Calculated properties

Task: estimate the LAK result for Si on Zr's site in a stack of amorphous ZrO2 between TiN(001) electrodes with 5.2 more O per nm² (2.5 Å from the electrode's outer plane at interface 1, at a site bonded to 1 N + 6 O, 8.6×10¹³ per cm²) (remark: one site in one model; includes a wider rearrangement of the stack; only its sign was checked against measurements).
Answer: change in n-type Schottky barrier height, ΔSBH_n (positive with rising EWF) -0.01 eV

Q: What does r2SCAN-D4/SMD//B3LYP-D4 give for the cleavage of the Si–O bond by HF in water for the Si(OH)F2-OSiH3 cluster model of SiO2 (6 further explicit waters, etchant at 1 mol/L, associative path) (remark: this method missed its lab check; in ωB97M-V/SMD it lies below a neighboring minimum, so is no barrier from that side)?
A: The Gibbs free energy of the second transition state (H transfer) relative to the separated reactants at 25 °C is 21.6 kJ mol⁻¹.

Task: estimate the DD-PBE0 on HSE06 geometries result for a substitutional Zr impurity at the La site complexed with an O vacancy in A-type lanthanum(III) oxide (charge +2, spin 1/2, on the O site with 4 La at a mean 2.39 Å, about C3v symmetry, nucleus: La with 7 O at 2.35 to 2.93 Å, 3.82 Å from the atom with the most spin, mean of 6 alike).
Answer: N↑ − N↓ in the atom's Voronoi cell 0.002 electrons

Q: What does r2SCAN+rVV10 give for a 6-atom Nb cluster on bare TaC(100) (unreacted with the surface) (remark: this method missed its lab check; the program warned about an electronic state)?
A: The energy difference between heaped or upright and flat-lying structures (former minus latter) is 1.13 eV.

Task: estimate the DFT (r2SCAN) result for oxygen vacancy near the a-ZrO2/a-SiO2 interface (0.6 Å into the amorphous ZrO2 from interface 2, at a site bonded to 1 Si + 2 Zr, Fermi level at the VBM of amorphous ZrO2, against O2 molecules) (remark: one site in one model; the defect moves or rebonds away from this site; a lower structure may be missing; not checked against measurements).
Answer: formation energy (q = +2) -1.00 eV

Task: estimate the PBEsol on r2SCAN+rVV10 geometries result for an isolated slab of 7 cation layers cleaved from bulk α-Ga2O3 (corundum, R-3c) along the (10-10) plane (indexed on a 5.0 × 5.0 × 13.4 Å cell, bare) (remark: not checked against measurements; it may have no barrier to the lower form; only metastable).
Answer: γ_surf (mean of both faces) 1.58 J m⁻², energy relative to bulk β (C2/m) 497.4 meV per cation and absolute vacuum-level difference between the two surfaces 0.00 eV

Q: What does ωB97X-D3(BJ) give for the pre-reactive complex for the protonolysis reaction Al(C2H5)3 + CH3CH2OH → Al(CH3CH2O)(C2H5)2 + C2H6 in the gas phase (singlet)?
A: The d(H–C) for the bond formed by the reaction is 2.94 Å and the hydrogen-carbon bond order from Mayer analysis for the bond that the reaction forms is 0.00.

Task: estimate the DFT (r2SCAN) result for an In atom (bonded to 6 O; 3.99 Å from the defect) at an O vacancy (charge 0; the missing O was bonded to 3 In and 1 Zn; nearest metals Zn at 1.6 Å, In at 2.1 Å, In at 2.3 Å, In at 2.8 Å and In at 2.9 Å) in amorphous 5:1:6 indium-gallium-zinc oxide (remark: such values missed their lab check, which had only other elements; a learned potential made the glass).
Answer: C_Q (e²qQ/h) of ¹¹⁵In 174 MHz and asymmetry parameter η of the electric field gradient tensor 0.33

Task: estimate the HSE06 on r2SCAN geometries result for an In atom (bonded to 6 O; 3.90 Å from the defect) at interstitial H (charge -1; as a hydroxyl; nearest metals In at 2.6 Å, In at 2.6 Å, In at 2.9 Å, In at 3.2 Å and In at 3.5 Å) in amorphous InGaO_x (In/Ga = 3/1) (remark: such values missed their lab check, which had only other elements; a learned potential made the glass; metals trap two of the electrons, and in HSE06 such forms are almost never as stable as charge +1).
Answer: C_Q (e²qQ/h) of ¹¹⁵In 230 MHz

Q: What does transition-state theory on RPBE with r2SCAN+rVV10's prefactor give for a single W adatom on 1 ML pseudomorphic Au/Ru(0001) (remark: not checked against measurements; the adatom is metastable, as it's lower once it enters or rearranges the surface; functionals disagree on its spin; the added element's arrangement is assumed; the prefactor is assumed, and may be tenfold off; only a scale, as the barrier is under 3 kT)?
A: The site-exchange rate per path with a top-layer atom, 400 °C is 1.5e+11 s⁻¹.

Task: estimate the DFT (r2SCAN) result for a substitutional Al impurity at the Zr site complexed with a substitutional F impurity at the O site in ordered Hf0.5Zr0.5O2 [No. 7] (polar orthorhombic phase, Hf and Zr in alternate (001) planes, charge -2, on the O site with 2 Zr at 2.04 to 2.16 Å and 1 Hf at 2.13 Å).
Answer: Q_O (Bader, single atom at r = 2.1 Å from the defect centre) -1.39 e, 2-atom average of the O net atomic charge (Bader) at 2.3 Å from the defect center -1.43 e, Q_O (Bader, single atom at r = 2.4 Å from the defect centre) -1.43 e, Q_O (Bader, single atom at r = 2.6 Å from the defect centre) -1.27 e, Q_O (Bader, single atom at r = 2.9 Å from the defect centre) -1.41 e and Q_Zr (Bader, single atom at r = 3.1 Å from the defect centre) 2.23 e

Q: What does DFT (r2SCAN) give for a substitutional chlorine impurity (Cl_O) in amorphous In-Ga-Zn-O of composition In:Ga:Zn = 3:2:1 (mean over sites) (remark: a learned potential made the glass; not checked against measurements; a lower hop is often missed; one hop doesn't show how mobile it is; the sites that gave a value needn't be typical)?
A: The lowest barrier to a single site-to-site hop of Cl, q = +1 is 1.72 eV.

Q: What does r2SCAN+rVV10 on rescaled r2SCAN geometries give for the S interstitial in cubic W (wolfram) [No. 223] (most stable site, S next to 5 W, S taken from H2S with release of H2) (remark: not checked against measurements)?
A: The solution energy without ZPE correction is 4.07 eV and the solution energy including r2SCAN zero-point energy is 4.02 eV.

Task: estimate the ωB97M-V/C-PCM//B3LYP-D4 result for the reaction in which Br2 in water oxidizes the indium–antimony bond of the InSb model cluster InCl2(H2O)-SbH2 (3 further explicit waters, etchant at 1 mol/L, multistep oxidation) (remark: this method missed its lab check; rough, as its top isn't a saddle; the metal has fewer neighbors than in many solids, so may react far more easily than its film; the metal may hold too few waters; ωB97M-V's barriers on metals are below measured ones).
Answer: free energy of activation ΔG_act (25 °C, max. rise from reactants or any prior minimum) 26.6 kJ mol⁻¹ and log10 of the Eyring rate constant per bond (s⁻¹) at 25 °C and 1 M etchant 8.1

Task: estimate the binary-encounter-Bethe (BEB) theory on Hartree-Fock orbitals with an ωB97M-V threshold result for gaseous Si(NMe2)(OMe) (name: (dimethylamido)(methoxo)silicon) (remark: this method missed its lab check).
Answer: maximum total EI cross section 15.0 Å²

Task: estimate the rev-vdW-DF2 result for the band of the skeletal bend at CH bonded to two C and Ru (mixed with the skeletal bend at Ru bonded to five C and three Rh; bend of CH bonded to two C and Ru; the higher in wavenumber of 2 such; 2 modes per cell) at the reacting site after the step RuCp2 → Ru(C5H5)* + C5H5* on pristine Rh(111) (1.0 nm² cell) (remark: not checked against measurements; the product may have lower forms).
Answer: IIR per cell (E ⊥ surface) 0.4 km/mol

Q: What does r2SCAN+rVV10 give for the reaction Si-O + HCl → Si-Cl + H-O of one molecule with one Si-O bond in amorphous SiOCN with 11 at.% H (Si40O40N18C10H14 model) (at one 1.6 Å bond picked as typical, with the attacked Si bonded to 4 O, and the leaving O to 2 Si at an angle of 142° to the bond, with the molecule beside it, before it reacts) (remark: the glass is a bond-switching model)?
A: The Bader charge on Si at the site of attack is 3.25 e, the q_Bader(leaving O) is -1.62 e, the partial charge (Bader) on the molecule's Cl is -0.39 e and the Bader charge q(H) of the transferred atom is 0.38 e.

Q: What does r2SCAN on HSE06 geometries give for a substitutional Mn impurity at the Ga site complexed with a substitutional Sc impurity at the Ga site in GaN (gallium(III) nitride) (charge -1, spin 5/2, about Cs symmetry)?
A: The summed spin population Σρ(Ga) is 0.13 electrons, the summed spin population Σρ(Mn) is 4.46 electrons, the summed spin population Σρ(N) is 0.39 electrons and the summed spin population Σρ(Sc) is 0.03 electrons.

Task: estimate the DFT-PBEsol result for the band of the bend of OH bonded to Si (mixed with the Si-O stretch of OH bonded to Si; motion of the slab's own bonds; 3 modes per cell) at the reacting site before the step O-H* + Si(nPr)(OMe)3 → O-Si(nPr)(OMe)2* + MeOH on α-cristobalite SiO2(101) with a single-silanol density of 4.9 nm⁻² (1.6 nm² cell) (remark: such values missed their lab check in r2SCAN+rVV10).
Answer: intensity-weighted average harmonic wavenumber 992 cm^-1

Q: What does hybrid DFT (HSE06) give for a substitutional Sb impurity at the Se site in tetragonal ordered Mg0.5Zn0.5Se [No. 115] (an ordered alloy)?
A: The nearest-neighbour Sb–Se distance, charge state +3 is 2.59 Å, the Sb dopant offset from the lattice site at q = +3 is 1.71 Å, the nearest-neighbour Sb–Se distance, charge state +2 is 2.64 Å, the Sb dopant offset from the lattice site at q = +2 is 0.94 Å, the nearest-neighbour Sb–Zn distance, charge state +1 is 2.62 Å and the Sb dopant offset from the lattice site at q = +1 is 0.60 Å.

Q: What does r2SCAN on HSE06 geometries give for a substitutional Sc impurity at the Hf site complexed with a substitutional Si impurity at the Hf site in monoclinic hafnium dioxide [No. 14] (charge 0, spin 1/2, about C1 symmetry, nucleus: O with 1 Si at 1.83 Å and 2 Hf at 2.11 Å, 2.48 Å from the atom with the most spin) (remark: a lower, rearranged state exists; in a test radical the isotropic part was over 25% off the all-electron value)?
A: The a_iso(¹⁷O) is -4.23 MHz and the axial component of the ¹⁷O hyperfine tensor, (A∥ − A_iso)/2 is -4.17 MHz.

Q: What does hybrid DFT (HSE06) give for a substitutional Nb impurity at the Sn site complexed with a substitutional Zn impurity at the Sn site in rutile stannic oxide (in its lowest form at each charge) (remark: not checked against measurements)?
A: The (+/0) thermodynamic transition level above the valence band edge is 0.43 eV, the pressure derivative of the (+1/0) level position above the valence-band maximum is -6 meV/GPa and the pressure coefficient of the energy separation from the (+1/0) level up to the CBM is 61 meV/GPa.

Task: estimate the DFT (r2SCAN) result for a Zn atom (bonded to 4 O; 3.66 Å from the defect) (the lower in shift of 2 such) at interstitial H (charge +1; as a hydroxyl; nearest metals Zn at 2.3 Å, Zn at 2.4 Å, Zn at 2.5 Å, Zn at 2.8 Å and In at 3.3 Å) in amorphous InZnO_x (In/Zn = 1/3) (remark: not checked against measurements; a learned potential made the glass; includes a lasting rearrangement of the glass; without the cell's charged background, about 0.2 eV higher per unit of positive charge; with the core hole its sign may differ).
Answer: initial-state Zn 1s core-level shift (CLS) from the mean Zn binding energy in the defect-free film -0.38 eV and defect-induced initial-state shift in the Zn 1s binding energy of the same atom 0.02 eV

Task: estimate the transition-state theory on RPBE with r2SCAN+rVV10's prefactor result for an Ir monomer at a close-packed step on Pt(100) (remark: the same calculation in r2SCAN+rVV10 missed its lab check on barriers; the adatom is metastable, as it's lower once it enters or rearranges the surface; functionals disagree on its spin).
Answer: single-path hop rate of a step-attached adatom along the step foot at 25 °C 0.0049 s⁻¹, single-path hop rate of a step-attached adatom along the step foot at 100 °C 4.8 s⁻¹, single-path hop rate of a step-attached adatom along the step foot at 250 °C 12000 s⁻¹ and single-path hop rate of a step-attached adatom along the step foot at 400 °C 940000 s⁻¹